{"formula": "NpAl₂", "sg": "Fd-3m", "case": "neutral Np_Al defect, 24-atom supercell, Np-rich conditions", "xc": "DFT-PBEsol", "formation energy [eV]": 1.29}
{"formula": "Mg₂TiO₄ (magnesium orthotitanate)", "sg": "P4₁22", "case": "vanadium atom occupying a Mg lattice site (6-fold site), site fraction 1/8", "xc": "r²SCAN+D3(BJ)", "substitution energy [eV]": 1.28}
{"formula": "SrPt₂Si", "sg": "P3₂12", "case": "Ca_Sr defect, site fraction 1/9", "xc": "DFT-r2SCAN", "lattice constant a [Å]": 6.151, "lattice constant c [Å]": 7.380, "mean distance from the doped site to its 20 nearest neighbours [Å]": 3.499, "change in volume per atom [%]": -0.537}
{"formula": "Hf₃In₅", "sg": "Cmmm", "xc": "HSE12+SOC", "volume [Å³ per atom]": 21.7}